Calculated properties

Within r2SCAN, Ac₂Ba₂O₄IBr (Amm2, No. 38) is found to have a highest phonon frequency at q = 0 for the cell used in the calculation of 539.1 cm^-1 and a ΔH_mix relative to BaAcO₂I (I4mm) and BaAcO₂Br (I4mm) of 3.114 meV/atom.
Ga₄VTa₃ (Cm, No. 8) was studied in SevenNet-0 (machine-learned potential), where its highest phonon frequency at q = 0 for the cell used in the calculation equals 260.8 cm^-1.
Ag₂Na₂Br₃I (P4/mmm, No. 123) was studied in vdW-DF-cx, where its highest phonon frequency at q = 0 for the cell used in the calculation equals 217.5 cm^-1.
Within rev-vdW-DF2, As2SSe2 (C2/m) is found to have a highest phonon frequency at q = 0 for the cell used in the calculation of 258.3 cm^-1.